Simulation summary

Crystal & Symmetry & Theory & Volumetric swelling on lithium uptake [%] & Average open-circuit voltage (OCV) for Li insertion [V] & Average binding energy of interstitial Li [eV atom⁻¹] & Energy above the convex hull of competing phases when fully loaded with lithium [meV atom⁻¹] & Average Li intercalation voltage [V] \\
\hline
Y$_{2}$CrVO$_{8}$ & F222 & r2SCAN+U & 3.4 & 2.40 & 2.40 & 73 & 2.40 \\